{"compound": "rhombohedral ScWO₃", "space_group": "R3̄", "method": "r²SCAN+U", "density [g/cc]": 7.70, "energy above the convex hull of competing phases [meV per atom]": 166}
{"compound": "monoclinic NiTi₂V₂N₃", "space_group": "P2₁/m", "method": "DFT (r2SCAN)", "density [g/cc]": 6.20, "energy above the convex hull of competing phases [meV per atom]": 59, "atomization energy per atom [eV/atom]": 6.05, "D(E_F) [per eV per atom]": 0.50}
{"compound": "tetragonal LaFeZn₂Ga₄", "space_group": "P4̄m2", "method": "DFT (PBEsol)", "density [g/cc]": 7.08, "energy above the convex hull of competing phases [meV per atom]": 142, "D(E_F) [per eV per atom]": 0.43}
{"compound": "orthorhombic Sc₂NiPt₂Si₂", "space_group": "Pbam", "method": "DFT (r2SCAN)", "density [g/cc]": 9.27, "energy above the convex hull of competing phases [meV per atom]": -44, "atomization energy per atom [eV/atom]": 5.96, "D(E_F) [per eV per atom]": 0.29}
{"compound": "monoclinic Ag₃InHfO₅", "space_group": "Cm", "method": "DFT (r2SCAN)", "density [g/cc]": 8.41, "energy above the convex hull of competing phases [meV per atom]": 111, "atomization energy per atom [eV/atom]": 4.73}
{"compound": "orthorhombic CrMn₂SiC", "space_group": "Cmcm", "method": "DFT (r2SCAN)", "density [g/cc]": 6.00, "atomization energy per atom [eV/atom]": 4.60, "D(E_F) [per eV per atom]": 0.492}
{"compound": "orthorhombic Ca₂Pd₂O₅", "space_group": "Pbam", "method": "DFT (r2SCAN)", "density [g/cc]": 5.48, "energy above the convex hull of competing phases [meV per atom]": 55, "atomization energy per atom [eV/atom]": 4.72}
{"compound": "monoclinic Sc₂WC₂", "space_group": "C2/c", "method": "DFT (r2SCAN)", "density [g/cc]": 7.07, "energy above the convex hull of competing phases [meV per atom]": -37, "atomization energy per atom [eV/atom]": 6.82, "D(E_F) [per eV per atom]": 0.39}
{"compound": "trigonal Ti₅FeSb₆", "space_group": "P3̄m1", "method": "DFT (r2SCAN)", "density [g/cc]": 6.59, "energy above the convex hull of competing phases [meV per atom]": 28, "atomization energy per atom [eV/atom]": 4.07, "D(E_F) [per eV per atom]": 0.63}
{"compound": "orthorhombic MgAuInSe₂", "space_group": "Pccm", "method": "r²SCAN+rVV10", "density [g/cc]": 6.49, "energy above the convex hull of competing phases [meV per atom]": 270, "atomization energy per atom [eV/atom]": 3.33, "D(E_F) [per eV per atom]": 0.12}
{"compound": "orthorhombic Pt₂Au₂IrO₅", "space_group": "Pmn2₁", "system": "non-spin-polarized", "method": "DFT (r2SCAN)", "density [g/cc]": 13.99, "atomization energy per atom [eV/atom]": 4.43, "D(E_F) [per eV per atom]": 0.291}
{"compound": "tetragonal NiCuAg₃", "space_group": "P4/nmm", "method": "DFT (r2SCAN)", "density [g/cc]": 10.03, "energy above the convex hull of competing phases [meV per atom]": 123, "atomization energy per atom [eV/atom]": 3.31, "D(E_F) [per eV per atom]": 0.47}
{"compound": "tetragonal Ti₆IrCu", "space_group": "P4̄m2", "method": "DFT (r2SCAN)", "density [g/cc]": 7.26, "energy above the convex hull of competing phases [meV per atom]": 19, "atomization energy per atom [eV/atom]": 5.22, "D(E_F) [per eV per atom]": 0.97}
{"compound": "trigonal ZrTi₂Se₆", "space_group": "P3̄1m", "method": "r²SCAN+rVV10", "density [g/cc]": 5.23, "atomization energy per atom [eV/atom]": 4.94, "D(E_F) [per eV per atom]": 0.05}
{"compound": "monoclinic SnTeS₄", "space_group": "P2/c", "method": "r²SCAN+rVV10", "density [g/cc]": 4.32, "energy above the convex hull of competing phases [meV per atom]": 53, "atomization energy per atom [eV/atom]": 3.25}
{"compound": "monoclinic Bi₃RhZrIr₃O₁₄", "space_group": "C2/m", "method": "DFT (r2SCAN)", "density [g/cc]": 10.10, "energy above the convex hull of competing phases [meV per atom]": 35, "atomization energy per atom [eV/atom]": 5.01, "D(E_F) [per eV per atom]": 0.36}
{"compound": "NbVCo", "space_group": "P4122", "method": "DFT (PBEsol)", "density [g/cc]": 8.36, "energy above the convex hull of competing phases [meV per atom]": 27, "D(E_F) [per eV per atom]": 1.36}
{"compound": "AlMo3N5", "space_group": "C2221", "method": "DFT (r2SCAN)", "density [g/cc]": 7.05, "energy above the convex hull of competing phases [meV per atom]": 47, "atomization energy per atom [eV/atom]": 5.69, "D(E_F) [per eV per atom]": 0.07}
{"compound": "Ta3Be12C10", "space_group": "P4/mmm", "method": "DFT (r2SCAN)", "density [g/cc]": 6.49, "energy above the convex hull of competing phases [meV per atom]": 198, "atomization energy per atom [eV/atom]": 6.00, "D(E_F) [per eV per atom]": 0.08}
{"compound": "monoclinic CaAgCoF₆", "space_group": "C2/c", "method": "r²SCAN+U", "density [g/cc]": 4.20, "energy above the convex hull of competing phases [meV per atom]": 62}
{"compound": "rhombohedral GaHf₂O₄", "space_group": "R3̄m", "method": "DFT (r2SCAN)", "density [g/cc]": 7.34, "energy above the convex hull of competing phases [meV per atom]": 374, "atomization energy per atom [eV/atom]": 6.73, "D(E_F) [per eV per atom]": 0.13}
{"compound": "hexagonal NbFeGe", "space_group": "P6̄2m", "method": "DFT (r2SCAN)", "density [g/cc]": 8.36, "energy above the convex hull of competing phases [meV per atom]": 19, "atomization energy per atom [eV/atom]": 5.34, "D(E_F) [per eV per atom]": 0.52}
{"compound": "rhombohedral MnFeGa₂", "space_group": "R3̄m", "method": "DFT (r2SCAN)", "density [g/cc]": 7.52, "energy above the convex hull of competing phases [meV per atom]": 30, "atomization energy per atom [eV/atom]": 3.54, "D(E_F) [per eV per atom]": 0.40}
{"compound": "orthorhombic ScGa₄N₅", "space_group": "Cmc2₁", "method": "DFT (r2SCAN)", "density [g/cc]": 5.49, "energy above the convex hull of competing phases [meV per atom]": 85, "atomization energy per atom [eV/atom]": 4.81}
{"compound": "hexagonal Ti₂Zn₃Si", "space_group": "P6₃/mmc", "method": "DFT (r2SCAN)", "density [g/cc]": 6.16, "energy above the convex hull of competing phases [meV per atom]": 107, "atomization energy per atom [eV/atom]": 3.40, "D(E_F) [per eV per atom]": 0.54}
{"compound": "orthorhombic Ni₂FeO₂(BO₃)", "space_group": "Cmcm", "method": "r²SCAN+U", "density [g/cc]": 5.18, "lab value": "Ni2FeO2(BO3) (bonaccordite, Pbam): density = 5.19 g/cm³"}
{"compound": "tetragonal ScAg₃Sb₂", "space_group": "P4mm", "method": "r²SCAN+rVV10", "density [g/cc]": 8.01, "energy above the convex hull of competing phases [meV per atom]": 48, "atomization energy per atom [eV/atom]": 3.55, "D(E_F) [per eV per atom]": 0.29}
{"compound": "monoclinic PdCrSe₃", "space_group": "P2/m", "method": "HSE06+D3", "density [g/cc]": 6.78}
{"compound": "monoclinic Na₃Cu₄O₈", "space_group": "C2/m", "method": "DFT (r2SCAN)", "density [g/cc]": 4.21, "energy above the convex hull of competing phases [meV per atom]": 71, "atomization energy per atom [eV/atom]": 3.73, "D(E_F) [per eV per atom]": 0.37}
{"compound": "monoclinic YAl₃Se₆", "space_group": "P2", "method": "r²SCAN+rVV10", "density [g/cc]": 4.21, "energy above the convex hull of competing phases [meV per atom]": 35, "atomization energy per atom [eV/atom]": 4.44}
{"compound": "cubic TaCo", "space_group": "Pm3̄m", "system": "non-spin-polarized", "method": "DFT (r2SCAN)", "density [g/cc]": 14.25, "atomization energy per atom [eV/atom]": 6.26, "D(E_F) [per eV per atom]": 1.433}
{"compound": "orthorhombic VAu₄Sb₃", "space_group": "Cmmm", "method": "r²SCAN+rVV10", "density [g/cc]": 11.81, "atomization energy per atom [eV/atom]": 3.62, "D(E_F) [per eV per atom]": 0.444}